Relaxed structures from a DFT study of interstitial H near the interface of amorphous HfO2 on amorphous SiO2

They can include metastable forms and reference structures, such as a clean host or a free molecule. Learned potentials proposed many of the starting structures, and made any amorphous part.

A periodic cell (HHf40O150Si35, charge +1), relaxed in r2SCAN:
226
Lattice="11 0 0 0 11 0 0 0 24.3671" pbc="T T T"
O 7.039 3.688 0.084
Si 7.999 2.372 0.182
Hf 8.05 7.355 0.154
Hf 3.32 10.757 0.207
O 1.212 3.261 0.566
O 0.821 8.709 0.575
O 7.027 1.256 0.929
Hf 4.354 7.604 0.885
O 9.317 2.794 1.08
Hf 10.606 4.611 1.131
O 1.639 0.26 1.274
O 6.266 8.023 1.251
O 9.048 8.711 1.419
Hf 10.822 10.38 1.358
O 8.736 5.82 1.484
Hf 7.265 10.077 1.485
O 3.986 0.892 1.863
O 3.438 9.271 1.862
O 9.024 0.141 1.981
Hf 2.231 2.093 2.062
O 0.677 5.85 2.273
O 4.185 3.38 2.509
O 3.46 6.706 2.459
Hf 5.669 1.952 2.662
O 0.178 1.402 2.941
O 5.829 10.79 2.918
O 7.383 3.023 2.964
O 0.218 9.14 3.006
Hf 9.252 1.881 3.096
O 9.827 4.117 3.23
Hf 7.917 4.97 3.194
Hf 1.636 7.626 3.18
O 7.564 9.17 3.337
O 1.546 3.455 3.418
Hf 9.353 8.31 3.427
Hf 3.719 10.45 3.481
Hf 4.029 5.088 3.638
O 5.995 5.526 3.61
O 2.56 1.007 3.925
Hf 0.409 4.964 4.313
O 8.357 6.681 4.337
O 8.188 0.606 4.369
O 10.924 7.079 4.38
O 2.757 8.746 4.45
O 5.414 1.686 4.616
O 2.208 5.972 4.575
Hf 6.656 10.147 4.851
Hf 1.132 1.953 5.001
O 10.008 2.31 5.183
O 4.66 10.206 5.223
O 3.926 3.909 5.318
O 7.635 4.431 5.426
O 6.145 8.207 5.434
O 9.347 9.1 5.353
O 4.491 6.317 5.555
Hf 6.551 6.254 5.654
O 0.323 0.155 5.781
O 1.306 3.86 5.835
O 10.199 5.258 6.022
Hf 9.222 0.347 6.074
Hf 4.116 8.383 6.102
Hf 9.832 7.253 6.189
Hf 4.496 2.209 6.294
Hf 2.773 5.187 6.536
O 2.474 1.664 6.606
Hf 9.055 3.613 6.553
O 7.311 10.655 6.701
O 8.049 6.791 7.045
O 0.475 7.966 7.114
O 8.384 1.829 7.16
Hf 0.776 9.958 7.289
O 3.135 7.041 7.418
O 2.741 9.762 7.367
O 4.899 0.586 7.538
O 5.938 2.907 7.575
O 9.817 10.409 7.831
O 3.459 3.725 7.93
O 5.075 8.751 7.878
O 0.011 2.982 8.033
O 1.292 5.445 8.049
O 5.829 5.782 8.076
Hf 6.774 1 8.223
Hf 1.913 2.413 8.423
O 8.798 4.25 8.47
O 0.926 0.448 8.843
Hf 1.701 7.357 8.824
Hf 7.801 6.056 8.935
Hf 4.068 10.328 8.92
Hf 5.131 4.036 9.227
Hf 10.808 4.609 9.23
O 9.802 6.49 9.238
Hf 4.91 7.365 9.322
O 3.239 1.244 9.485
O 0.439 8.923 9.527
H 1.488 0.229 9.604
O 3.189 8.488 9.648
O 6.117 10.452 9.592
O 8.406 1.173 9.677
O 6.944 7.616 9.796
Hf 9.939 10.842 9.802
O 3.761 5.807 9.901
O 5.951 2.221 10.03
O 6.872 4.666 10.202
O 1.393 3.543 10.268
O 1.059 6.261 10.521
Hf 7.947 2.962 10.613
O 9.03 9.253 10.656
O 9.839 3.681 10.888
Hf 10.417 7.678 10.885
O 3.993 3.643 10.98
Hf 7.017 9.342 11.034
O 10.87 0.854 11.161
O 3.892 10.57 11.23
O 5.111 8.306 11.274
Hf 4.187 1.666 11.364
Hf 2.588 5.059 11.457
Hf 0.286 2.605 11.888
O 8.997 6.637 11.899
O 7.392 10.913 12.144
Si 4.173 9.292 12.184
O 2.375 1.881 12.321
O 7.81 2.47 12.463
O 0.345 7.975 12.562
O 5.414 1.53 12.873
O 1.043 4.338 12.948
Si 6.986 1.185 13.047
O 3.488 5.903 12.995
O 7.271 8.2 12.983
O 2.934 8.687 13.014
Si 8.411 7.05 13.328
O 5.247 9.734 13.355
Si 1.861 1.43 13.836
O 0.333 1.913 13.765
O 1.992 10.858 13.982
Si 0.068 7.643 14.113
O 9.661 4.167 14.239
O 7.719 5.858 14.159
Si 6.167 8.666 14.151
O 9.463 7.807 14.309
Si 0.254 4.581 14.404
Si 4.322 6.038 14.37
O 5.354 7.312 14.402
Si 2.323 9.355 14.38
O 7.404 0.914 14.58
O 5.075 4.613 14.591
O 0.453 6.165 14.592
O 2.812 2.179 14.879
O 0.987 8.663 14.949
Si 8.418 4.754 15.134
O 7.036 9.387 15.304
O 3.425 9.318 15.557
O 7.233 3.805 15.735
O 3.467 6.291 15.739
O 0.722 3.91 15.793
Si 7.651 10.86 15.759
Si 5.615 3.914 15.961
O 9.203 10.925 16.247
O 4.953 2.46 16.269
Si 3.4 2.015 16.378
O 9.159 5.441 16.393
O 0.299 1.466 16.832
O 3.088 0.526 16.894
Si 3.364 9.956 17.045
O 6.828 0.291 17.07
Si 0.895 2.976 17.1
O 5.084 4.837 17.205
Si 4.204 6.214 17.194
Si 10.007 0.682 17.447
O 2.499 2.945 17.355
O 5.31 7.373 17.433
O 4.763 9.857 17.761
Si 8.944 5.736 17.961
O 2.36 9.088 17.964
O 9.147 1.833 18.234
O 7.627 6.583 18.16
Si 6.17 10.394 18.221
O 3.095 6.491 18.341
O 0.156 3.504 18.449
O 10.208 6.569 18.502
Si 6.446 7.54 18.577
O 7.02 9.057 18.563
O 10.384 10.604 18.601
O 8.709 4.366 18.776
Si 2.601 7.889 19.041
Si 9.69 3.129 19.058
O 5.975 0.291 19.527
O 1.221 7.614 19.769
Si 10.676 7.243 19.885
O 5.914 7.115 20.052
Si 9.897 10.217 20.102
O 3.657 8.384 20.185
O 9.867 8.608 20.227
O 8.428 10.793 20.435
Si 7.027 0.538 20.706
O 9.685 2.888 20.676
O 7.208 2.127 20.822
O 10.47 6.173 21.094
Si 4.735 7.557 21.074
O 10.917 10.891 21.173
Si 8.375 2.88 21.639
O 3.949 6.284 21.694
O 7.834 4.35 22.031
O 6.355 10.988 22.06
O 5.425 8.498 22.23
Si 0.429 0.33 22.63
O 0.99 1.869 22.599
O 1.035 7.499 22.626
O 5.212 4.227 22.666
Si 10.665 6.573 22.652
O 2.601 4.115 22.774
Si 3.885 5.146 22.862
O 8.563 2.059 23.048
Si 6.149 9.725 23.009
O 1.731 10.281 22.963
Si 6.694 4.636 23.159
O 9.43 7.443 23.159
Si 1.978 2.803 23.502
Si 1.6 8.67 23.547
O 6.764 6.166 23.593
O 10.781 5.319 23.686
O 10.445 0.022 23.849
O 3.199 8.614 23.836
O 7.516 9.333 23.795
O 3.105 1.791 24.095
O 3.935 5.924 24.273
O 5.273 10.24 24.299

A periodic cell (HHf40O150Si35, charge +1), relaxed in r2SCAN:
226
Lattice="11 0 0 0 11 0 0 0 24.3671" pbc="T T T"
O 7.05 3.652 0.124
Hf 8.049 7.348 0.137
Si 8.041 2.348 0.2
Hf 3.271 10.719 0.274
O 0.818 8.611 0.491
O 1.204 3.278 0.572
O 7.087 1.2 0.925
Hf 4.355 7.578 0.928
O 9.354 2.798 1.089
Hf 10.626 4.65 1.141
Hf 10.807 10.216 1.24
O 1.549 0.241 1.33
O 8.74 5.739 1.349
O 6.271 8.022 1.283
O 9.064 8.67 1.437
Hf 7.325 10.065 1.515
O 3.967 0.831 1.888
O 3.384 9.23 1.919
O 9.151 0.148 2
Hf 2.261 2.136 2.074
O 0.582 5.971 2.337
O 4.237 3.29 2.407
O 3.432 6.676 2.482
Hf 5.704 1.894 2.642
O 5.853 10.762 2.905
O 0.314 1.733 3.043
O 7.435 2.924 2.951
Hf 7.862 4.908 3.028
O 0.242 9.095 2.985
Hf 9.324 1.897 3.115
O 9.835 4.159 3.232
O 1.859 3.739 3.336
Hf 1.692 7.647 3.252
O 7.654 9.225 3.367
O 5.918 5.405 3.476
Hf 9.397 8.276 3.5
Hf 3.707 10.461 3.527
Hf 3.861 4.935 3.566
O 2.608 1.073 3.967
O 8.273 6.633 4.08
Hf 0.375 5.059 4.343
O 8.264 0.597 4.39
O 2.759 8.794 4.526
O 5.447 1.671 4.606
O 2.205 6.032 4.632
O 10.939 7.135 4.573
Hf 6.687 10.187 4.853
Hf 1.141 2.019 5.014
O 10.007 2.352 5.21
O 4.693 10.23 5.23
O 3.935 3.901 5.317
O 7.601 4.42 5.331
Hf 6.568 6.282 5.387
O 6.168 8.25 5.37
O 9.335 9.013 5.434
O 4.543 6.321 5.587
O 0.329 0.197 5.681
O 1.292 3.908 5.785
Hf 9.25 0.354 6.12
O 10.157 5.306 6.071
Hf 4.178 8.396 6.144
Hf 4.49 2.186 6.279
Hf 9.901 7.312 6.433
Hf 8.995 3.654 6.496
O 2.473 1.663 6.63
Hf 2.812 5.192 6.558
O 7.352 10.65 6.718
O 7.954 6.723 6.954
O 8.412 1.841 7.178
Hf 0.95 10.126 7.212
O 0.532 8.099 7.35
O 2.89 9.809 7.277
O 4.951 0.589 7.51
O 5.96 2.898 7.548
O 3.174 7.044 7.464
O 9.905 10.306 7.799
O 3.444 3.728 7.942
O 5.125 8.737 7.928
O 0.034 3.003 8.017
O 1.271 5.484 8.001
Hf 6.81 0.996 8.224
O 5.674 5.762 8.295
O 8.789 4.274 8.434
Hf 1.866 2.277 8.51
O 0.981 0.431 8.729
Hf 7.704 6.031 8.867
Hf 1.772 7.272 8.907
Hf 4.077 10.399 8.928
O 9.74 6.595 9.076
Hf 5.15 3.934 9.182
Hf 10.79 4.615 9.168
Hf 4.867 7.406 9.38
O 3.409 1.344 9.496
O 3.151 8.644 9.63
O 6.136 10.465 9.582
O 8.469 1.146 9.662
Hf 10.062 10.88 9.74
O 6.935 7.587 9.832
O 0.585 8.98 9.888
O 6.008 2.195 10.034
O 3.396 6.09 9.976
O 6.904 4.612 10.191
O 1.383 3.533 10.27
O 0.845 6.166 10.509
H 1.301 9.312 10.455
Hf 7.976 2.936 10.61
O 9.069 9.262 10.578
O 9.837 3.725 10.858
O 4.015 3.751 10.944
Hf 10.258 7.552 10.908
Hf 7.06 9.362 10.986
O 10.909 0.893 11.152
O 5.108 8.391 11.289
O 3.904 10.661 11.277
Hf 4.184 1.744 11.402
Hf 2.517 5.067 11.481
Hf 0.256 2.645 11.889
O 8.885 6.588 11.947
Si 4.178 9.373 12.213
O 7.352 10.891 12.166
O 2.38 1.985 12.349
O 7.888 2.431 12.466
O 0.295 7.878 12.526
O 5.449 1.606 12.879
O 0.981 4.381 12.968
O 3.438 5.902 13.024
O 7.221 8.218 13
O 2.899 8.742 12.973
Si 7.003 1.19 13.056
Si 8.332 7.059 13.38
O 5.194 9.781 13.437
Si 1.848 1.485 13.845
O 0.314 1.94 13.767
O 2.008 10.912 13.958
Si 0.031 7.642 14.098
O 9.617 4.197 14.25
O 7.658 5.881 14.237
Si 6.125 8.689 14.176
O 9.428 7.821 14.299
Si 0.21 4.607 14.431
Si 4.284 6.045 14.389
O 5.305 7.331 14.413
Si 2.291 9.396 14.352
O 7.394 0.912 14.594
O 5.047 4.623 14.613
O 0.414 6.19 14.651
O 2.787 2.217 14.907
O 0.93 8.721 14.876
Si 8.38 4.753 15.168
O 7.019 9.386 15.329
O 3.361 9.319 15.555
O 7.201 3.792 15.755
O 0.688 3.919 15.807
O 3.436 6.291 15.765
Si 7.648 10.858 15.771
Si 5.583 3.914 15.98
O 9.206 10.927 16.234
O 4.926 2.459 16.295
Si 3.371 2.023 16.403
O 9.139 5.413 16.425
O 0.285 1.476 16.841
O 3.049 0.53 16.899
Si 3.345 9.96 17.042
O 6.855 0.296 17.099
Si 0.871 2.988 17.114
O 5.061 4.838 17.225
Si 4.175 6.21 17.215
Si 9.994 0.683 17.445
O 2.473 2.956 17.379
O 5.271 7.379 17.459
O 4.768 9.885 17.715
Si 8.912 5.726 17.986
O 2.373 9.087 17.988
O 9.136 1.831 18.243
O 7.588 6.569 18.156
Si 6.166 10.395 18.228
O 3.07 6.477 18.368
O 0.131 3.517 18.461
O 10.172 6.573 18.507
Si 6.419 7.532 18.592
O 6.995 9.047 18.581
O 10.362 10.587 18.583
O 8.681 4.362 18.813
Si 9.671 3.126 19.073
Si 2.589 7.882 19.061
O 5.971 0.278 19.544
O 1.192 7.621 19.758
Si 10.652 7.241 19.886
O 5.9 7.098 20.068
Si 9.896 10.212 20.093
O 3.639 8.358 20.22
O 9.845 8.606 20.235
O 8.438 10.803 20.451
Si 7.025 0.53 20.723
O 9.682 2.876 20.689
O 7.203 2.119 20.846
O 10.446 6.161 21.086
Si 4.732 7.539 21.102
O 10.962 10.882 21.123
Si 8.378 2.866 21.657
O 3.962 6.26 21.733
O 7.84 4.332 22.07
O 6.358 10.978 22.077
O 5.432 8.487 22.243
O 1.06 7.483 22.543
Si 0.45 0.298 22.594
O 1 1.84 22.61
Si 10.682 6.566 22.639
O 5.218 4.192 22.709
O 2.616 4.082 22.793
Si 3.895 5.118 22.897
Si 6.125 9.726 23.034
O 1.755 10.253 22.953
O 8.588 2.045 23.061
Si 6.698 4.607 23.198
O 9.448 7.437 23.162
Si 1.967 2.786 23.527
Si 1.637 8.624 23.489
O 6.75 6.144 23.616
O 10.843 5.334 23.685
O 7.499 9.334 23.822
O 10.43 10.945 23.769
O 3.215 8.573 23.857
O 3.065 1.77 24.169
O 3.941 5.895 24.312
O 5.222 10.238 24.297

A periodic cell (HHf40O150Si35, charge +1), relaxed in r2SCAN:
226
Lattice="11 0 0 0 11 0 0 0 24.3671" pbc="T T T"
O 7.032 3.709 0.083
Hf 8.036 7.374 0.144
Si 7.989 2.392 0.19
Hf 3.318 10.769 0.229
O 1.196 3.293 0.571
O 0.819 8.732 0.598
O 7.018 1.278 0.939
Hf 4.333 7.604 0.906
O 9.3 2.822 1.093
Hf 10.598 4.631 1.156
O 6.242 8.031 1.228
O 1.64 0.278 1.294
O 9.036 8.734 1.405
Hf 10.819 10.407 1.388
O 8.718 5.855 1.501
Hf 7.255 10.097 1.474
O 3.994 0.906 1.87
O 3.45 9.294 1.879
O 9.008 0.156 1.991
Hf 2.245 2.125 2.048
O 0.652 5.883 2.306
O 4.161 3.39 2.522
O 3.431 6.715 2.484
Hf 5.653 1.966 2.692
O 0.155 1.426 2.93
O 5.824 10.805 2.939
O 7.367 3.032 2.983
O 0.188 9.143 3.022
Hf 9.223 1.896 3.105
O 9.81 4.143 3.243
Hf 7.897 4.986 3.197
Hf 1.608 7.641 3.213
O 7.525 9.145 3.3
O 1.529 3.485 3.412
Hf 9.316 8.289 3.408
Hf 3.722 10.47 3.499
O 5.968 5.516 3.623
Hf 3.999 5.097 3.663
O 2.542 1.021 3.901
O 8.324 6.675 4.338
O 8.156 0.604 4.367
Hf 0.379 4.99 4.35
O 10.9 7.105 4.415
O 2.752 8.763 4.471
O 5.362 1.707 4.637
O 2.182 5.985 4.618
Hf 6.655 10.116 4.841
Hf 1.097 1.967 4.942
O 9.977 2.332 5.177
O 3.898 3.905 5.339
O 9.24 9.101 5.314
O 4.662 10.214 5.25
O 6.125 8.194 5.444
O 7.622 4.433 5.452
O 4.474 6.306 5.569
O 0.266 0.153 5.66
Hf 6.54 6.236 5.673
O 1.283 3.853 5.848
O 10.17 5.302 6.049
Hf 9.188 0.34 6.069
Hf 4.107 8.377 6.112
Hf 9.815 7.314 6.221
Hf 4.453 2.216 6.328
O 2.424 1.625 6.564
Hf 9.059 3.623 6.581
Hf 2.763 5.176 6.571
O 7.24 10.686 6.702
O 8.027 6.806 7.061
O 0.461 8.043 7.118
O 8.387 1.826 7.171
Hf 0.822 10.091 7.218
O 2.768 9.708 7.378
O 3.159 7.029 7.456
O 5.93 2.893 7.606
O 4.799 0.642 7.665
O 9.777 10.282 7.748
O 3.416 3.647 7.947
O 5.082 8.734 7.91
O 10.923 3.102 7.978
O 1.264 5.5 8.032
O 5.813 5.769 8.085
Hf 6.771 0.986 8.236
Hf 1.721 2.359 8.339
O 8.769 4.259 8.509
O 0.802 0.557 8.596
Hf 1.664 7.428 8.776
Hf 7.776 6.047 8.938
Hf 4.096 10.254 8.942
Hf 5.096 4.018 9.246
Hf 10.798 4.685 9.246
O 9.781 6.534 9.239
Hf 4.899 7.336 9.357
O 3.024 1.17 9.645
O 0.438 8.987 9.566
O 6.148 10.422 9.563
O 8.422 1.158 9.656
O 3.182 8.463 9.687
Hf 10.069 10.83 9.698
O 6.929 7.59 9.829
O 3.796 5.754 9.916
O 5.889 2.174 10.083
H 2.324 0.769 10.194
O 1.367 3.555 10.231
O 6.846 4.625 10.203
O 1.057 6.289 10.489
Hf 7.982 2.948 10.577
O 9.066 9.301 10.655
O 9.836 3.709 10.892
Hf 10.421 7.716 10.893
O 3.972 3.622 11.019
Hf 7.068 9.349 11.008
O 10.946 0.889 11.075
O 5.125 8.338 11.29
O 3.976 10.621 11.268
Hf 4.31 1.704 11.503
Hf 2.571 5.064 11.451
Hf 0.284 2.616 11.867
O 8.998 6.663 11.895
O 7.294 10.926 12.141
Si 4.207 9.32 12.218
O 2.401 1.866 12.328
O 7.884 2.447 12.438
O 0.362 7.963 12.57
O 1.048 4.345 12.94
O 5.48 1.636 13.033
O 3.48 5.92 12.98
O 7.281 8.226 12.986
O 2.938 8.724 13.008
Si 7.049 1.206 13.084
Si 8.416 7.068 13.327
O 5.237 9.753 13.423
O 0.326 1.92 13.742
Si 1.853 1.433 13.833
O 1.964 10.864 14.01
Si 0.078 7.635 14.12
O 9.659 4.176 14.234
O 7.722 5.872 14.154
Si 6.18 8.671 14.165
O 9.474 7.811 14.312
Si 0.254 4.575 14.4
Si 4.32 6.049 14.354
O 5.365 7.311 14.39
Si 2.323 9.361 14.387
O 7.538 0.89 14.582
O 5.062 4.617 14.572
O 0.457 6.157 14.601
O 2.799 2.185 14.88
O 0.999 8.651 14.957
Si 8.416 4.765 15.128
O 7.066 9.371 15.32
O 3.425 9.325 15.564
O 7.226 3.81 15.71
O 3.468 6.307 15.725
O 0.715 3.897 15.788
Si 7.699 10.833 15.776
Si 5.609 3.921 15.942
O 4.95 2.468 16.257
O 9.236 10.872 16.3
Si 3.398 2.023 16.375
O 9.147 5.446 16.396
O 0.311 1.46 16.843
O 3.093 0.536 16.897
Si 3.366 9.965 17.049
O 6.835 0.292 17.051
Si 0.897 2.976 17.103
O 5.083 4.848 17.184
Si 4.206 6.228 17.179
O 2.501 2.955 17.354
O 5.316 7.382 17.424
Si 10.036 0.666 17.478
O 4.766 9.866 17.766
Si 8.934 5.729 17.968
O 2.358 9.101 17.966
O 7.618 6.574 18.179
Si 6.179 10.401 18.209
O 9.162 1.815 18.252
O 3.099 6.504 18.328
O 0.156 3.506 18.45
O 10.197 6.558 18.517
Si 6.444 7.547 18.577
O 7.027 9.062 18.552
O 10.43 10.605 18.64
O 8.703 4.35 18.769
Si 2.597 7.896 19.036
Si 9.693 3.124 19.064
O 5.994 0.305 19.511
O 1.219 7.606 19.761
Si 10.676 7.236 19.894
O 5.903 7.135 20.052
Si 9.909 10.212 20.128
O 3.645 8.394 20.185
O 9.872 8.603 20.242
O 8.435 10.79 20.438
Si 7.037 0.544 20.699
O 9.694 2.898 20.685
O 7.223 2.131 20.816
O 10.48 6.172 21.111
Si 4.725 7.574 21.076
O 10.915 10.887 21.208
Si 8.38 2.888 21.643
O 3.943 6.301 21.702
O 6.351 0.001 22.047
O 7.83 4.357 22.025
O 5.41 8.52 22.229
O 0.99 1.883 22.61
O 1.027 7.525 22.643
Si 0.428 0.345 22.657
O 5.205 4.239 22.662
Si 10.66 6.593 22.666
O 2.593 4.132 22.776
Si 3.88 5.159 22.866
Si 6.137 9.746 23.004
O 1.734 10.3 22.989
O 8.559 2.075 23.057
Si 6.689 4.649 23.151
O 9.418 7.465 23.151
Si 1.966 2.828 23.513
O 6.762 6.181 23.575
Si 1.595 8.689 23.57
O 10.771 5.351 23.715
O 7.504 9.351 23.789
O 10.446 0.046 23.877
O 3.195 8.624 23.858
O 3.088 1.827 24.136
O 3.929 5.927 24.283
O 5.271 10.278 24.292

A periodic cell (HHf40O150Si35, charge -1), relaxed in r2SCAN:
226
Lattice="11 0 0 0 11 0 0 0 24.3671" pbc="T T T"
O 7.029 3.717 0.051
Hf 8.036 7.37 0.144
Si 7.96 2.382 0.17
Hf 3.323 10.797 0.208
O 1.205 3.258 0.568
O 0.786 8.759 0.586
O 6.982 1.283 0.913
Hf 4.318 7.625 0.898
O 9.283 2.814 1.05
Hf 10.58 4.625 1.149
O 1.647 0.274 1.238
O 6.238 8.018 1.198
O 9.019 8.732 1.397
Hf 10.802 10.453 1.407
O 8.711 5.845 1.482
Hf 7.238 10.112 1.472
O 3.96 0.932 1.872
O 3.465 9.311 1.873
O 8.962 0.166 1.974
Hf 2.175 2.093 2.103
O 0.653 5.865 2.276
O 4.137 3.413 2.536
O 3.438 6.734 2.469
Hf 5.625 1.99 2.724
O 0.123 1.362 2.798
O 5.823 10.83 2.929
O 7.36 3.037 2.97
O 0.184 9.164 3.006
Hf 9.228 1.906 3.101
O 9.807 4.137 3.213
Hf 7.894 4.997 3.223
Hf 1.621 7.655 3.218
O 7.517 9.154 3.292
O 1.464 3.43 3.442
Hf 9.318 8.303 3.408
Hf 3.716 10.479 3.504
O 5.978 5.529 3.638
Hf 4.013 5.12 3.685
O 2.496 1.006 3.934
Hf 0.391 4.999 4.338
O 8.351 6.687 4.326
O 8.173 0.624 4.362
O 10.918 7.125 4.393
O 2.746 8.782 4.457
O 5.311 1.721 4.648
O 2.191 6.005 4.576
Hf 6.674 10.118 4.853
Hf 1.157 2.008 5.092
O 10.031 2.352 5.151
O 4.684 10.188 5.212
O 3.879 3.905 5.32
O 9.259 9.12 5.301
O 7.651 4.447 5.44
O 6.155 8.184 5.446
O 4.476 6.315 5.574
O 0.282 0.188 5.679
Hf 6.551 6.237 5.746
O 1.293 3.927 5.839
O 10.178 5.331 6.014
Hf 9.204 0.351 6.082
Hf 4.135 8.39 6.138
Hf 9.849 7.342 6.219
Hf 4.433 2.236 6.395
Hf 9.105 3.641 6.564
Hf 2.785 5.187 6.609
O 2.432 1.651 6.675
O 7.31 10.668 6.693
O 8.383 1.863 7.132
O 8.072 6.851 7.059
O 0.467 8.12 7.108
Hf 0.826 10.155 7.256
O 2.769 9.696 7.378
O 4.928 0.556 7.489
O 3.251 7.034 7.515
O 5.924 2.904 7.63
O 9.797 10.357 7.779
O 1.244 5.644 7.939
O 5.12 8.791 7.87
O 0.059 3.095 7.998
O 3.451 3.745 7.954
O 5.894 5.795 8.025
Hf 6.791 1.013 8.224
O 8.833 4.312 8.44
O 0.864 0.487 8.721
Hf 1.849 2.297 8.687
Hf 1.7 7.532 8.752
Hf 4.077 10.375 8.94
Hf 7.819 6.074 8.953
Hf 10.868 4.73 9.157
O 9.819 6.579 9.209
Hf 5.142 4.029 9.293
Hf 4.924 7.405 9.319
O 3.488 1.318 9.467
O 8.44 1.162 9.619
O 0.446 9.025 9.599
O 6.142 10.468 9.576
O 3.232 8.535 9.681
O 6.941 7.63 9.807
Hf 10.109 10.865 9.797
O 3.934 5.788 9.946
O 6.007 2.24 10.102
O 1.489 3.845 10.159
O 6.933 4.645 10.184
H 1.386 1.647 10.398
O 1.145 6.417 10.427
Hf 8.051 2.926 10.602
O 9.073 9.292 10.653
O 9.945 3.691 10.798
Hf 10.446 7.712 10.876
Hf 7.071 9.374 10.996
O 3.969 3.658 11.072
O 5.136 8.349 11.322
O 3.994 10.624 11.256
O 10.491 0.907 11.405
Hf 4.254 1.692 11.428
Hf 2.615 5.185 11.46
Hf 0.467 2.591 11.662
O 8.981 6.627 11.813
Si 4.21 9.352 12.229
O 7.335 10.902 12.186
O 2.454 1.76 12.46
O 7.845 2.476 12.455
O 0.402 7.795 12.567
O 1.128 4.365 12.782
O 5.458 1.581 12.969
O 3.526 6.039 13.038
O 7.301 8.176 12.974
O 2.857 8.912 12.988
Si 7.028 1.212 13.073
Si 8.423 6.986 13.266
O 5.245 9.717 13.46
O 0.442 2.339 13.823
Si 1.786 1.425 13.916
O 1.396 10.868 14.01
O 7.725 5.771 14.067
Si 0.11 7.386 14.099
Si 6.245 8.669 14.164
O 9.635 4.033 14.272
Si 0.291 4.242 14.304
O 9.506 7.652 14.273
Si 2.094 9.449 14.331
Si 4.349 6.097 14.416
O 0.431 5.894 14.533
O 5.437 7.327 14.524
O 7.505 0.936 14.599
O 5.038 4.63 14.625
O 1.01 8.433 14.946
O 2.82 1.856 15.05
Si 8.431 4.724 15.101
O 7.183 9.39 15.274
O 3.207 9.674 15.472
O 7.227 3.813 15.741
Si 7.81 10.849 15.73
O 0.744 3.855 15.845
O 3.498 6.346 15.796
Si 5.616 3.906 15.964
O 9.381 10.918 16.17
O 4.994 2.437 16.283
O 9.115 5.486 16.36
Si 3.464 1.965 16.523
O 0.443 1.414 16.906
Si 3.441 10.008 17.019
O 7.091 0.23 17.123
Si 0.97 2.962 17.15
O 5.072 4.794 17.232
O 3.245 0.577 17.307
Si 4.192 6.165 17.255
O 4.986 9.786 17.307
Si 10.107 0.648 17.435
O 2.577 3.001 17.398
O 5.289 7.299 17.599
Si 8.971 5.718 17.939
O 2.547 9.048 17.951
Si 6.239 10.313 18.118
O 9.226 1.805 18.185
O 7.647 6.523 18.255
O 3.058 6.413 18.391
O 0.228 3.454 18.517
O 10.234 6.555 18.494
O 7.006 8.983 18.633
O 10.407 10.559 18.605
O 8.774 4.325 18.723
Si 6.463 7.462 18.688
Si 9.732 3.087 19.049
Si 2.646 7.858 19.047
O 5.9 0.204 19.415
O 1.224 7.697 19.735
Si 10.695 7.249 19.873
Si 9.865 10.201 20.096
O 5.965 7.05 20.178
O 3.716 8.348 20.179
O 9.848 8.591 20.226
O 8.373 10.764 20.349
Si 6.949 0.476 20.609
O 9.629 2.827 20.659
O 7.142 2.063 20.75
O 10.52 6.181 21.089
Si 4.74 7.521 21.13
O 10.833 10.9 21.196
Si 8.296 2.821 21.594
O 3.891 6.272 21.706
O 7.761 4.3 21.951
O 6.283 10.917 21.96
O 5.383 8.463 22.299
Si 0.383 0.344 22.645
O 0.946 1.885 22.594
O 1.026 7.527 22.645
O 5.177 4.234 22.665
Si 10.666 6.589 22.658
O 2.562 4.123 22.779
Si 3.848 5.143 22.884
O 1.691 10.301 22.944
O 8.477 2.032 23.017
Si 6.129 9.722 23.005
Si 6.675 4.641 23.119
O 9.412 7.45 23.13
Si 1.955 2.798 23.502
O 6.786 6.175 23.52
Si 1.568 8.712 23.569
O 10.769 5.338 23.692
O 7.51 9.357 23.766
O 10.414 0.058 23.874
O 3.17 8.653 23.852
O 3.112 1.783 24.011
O 3.914 5.935 24.282
O 5.28 10.284 24.287
